We ran PBEsol on Al2B3GaN6 in P31m and found that its static permittivity is 10.4.

We ran r2SCAN on PtTa2(101) surface in I4/mmm (d_slab = 13.7 Å) and found that its surface energy is 2.68 J/m2.

We ran r2SCAN on O6SnSr2Ti in Fm-3m and found that its highest zone-centre vibration of the computed cell is 835.8 cm⁻¹.

When a neutral In monovacancy (site 2 of 4) in BGa3In4P8 in P2 (32-atom supercell) is calculated with PBEsol (remark: doubtful), the net spin moment of the cell is 0.174 μB and the largest spin moment on one atom is 0.025 μB.

We ran TASK on MgRhY(10-10) surface in P-62m (d_slab = 6.3 Å) and found that its density of states within about 0.2 eV of the Fermi level is 0.307 states/eV per atom.

We ran HSE12 on a neutral W-on-Ti antisite in InTi2W in P4/mmm (32-atom supercell) and found that its density of states within about 0.4 eV of the Fermi level is 0.385 states/eV per atom.

When In2IrRh in Fm-3m is calculated with HISS+SOC, the density of states within about 0.2 eV of the Fermi level is 0.376 states/eV per atom and the mean Fermi velocity is 4.862 10⁵ m/s.

When Ni3CuAl2 in P4/mmm is calculated with PBEsol, the volume is 11.4 Å³/atom.